Computed values

TASK on r2SCAN geometries run on GaAlAs2:Mg (P-4m2, [Mg] = 6.8×10²⁰ cm⁻³, 6.25% of Ga sites), neutral dopants arranged periodically in an ordered alloy, fixed undoped r2SCAN cell, without spin-orbit interaction (remark: the same calculation in HSE06 missed its lab check) finished: hole optical effective mass = 0.506 m0, unscreened free-carrier plasma energy = 1.37 eV
r²SCAN run on Si3Ge (P-4m2) with Ga on 0.521% of the Si sites (1.9×10²⁰ cm⁻³), ordered alloy, periodic array of neutral dopants, site beside 2 Si and 2 Ge, at the undoped r2SCAN lattice, site symmetry mm2, no spin-orbit coupling (remark: the same calculation in HSE06 missed its lab check; another form is close in energy, and other methods may prefer it) finished: hole optical effective mass = 0.320 m0, unscreened free-carrier plasma energy = 0.901 eV